First-principles data

Calculations on rhombohedral K3RbCdP2 (space group R3m) with DFT-r2SCAN yield a mean electron effective mass of 0.29 m_e.